DFT results

Task: estimate the B3LYP-D4/C-PCM result for the first intermediate in the aqueous cleavage of the Hf-N bond of Hf(NH2)3-NHHf(NH2)3 (a cluster model of a nitrogen-rich nitride of Hf) by H2O2 (keeping its O-O bond) (3 further explicit waters, etchant at 1 mol/L, a path on which the metal first binds the new group; at this point: with the bond whole and a new group other than water on the metal).
Answer: r(Hf–N_leaving) 2.295 angstrom

Q: What does ωB97X-D3(BJ) give for the gas-phase reaction Hf(N(CH3)2)4 + cyclo[NHSiH2NHSiH2] → Hf(cyclo[NSiH2NHSiH2])(N(CH3)2)3 + HN(CH3)2 (second reactant: a molecular model of a silazane ring of two Si; surface modeled: silicon nitride)?
A: The Hf–N interatomic distance for the bond that reacts in the first reactant is 2.05 angstrom, the Hf–N Mayer bond order in the first reactant (reacting bond) is 1.04 and the Hirshfeld atomic charge on hafnium in reactant 1 is 0.70 e.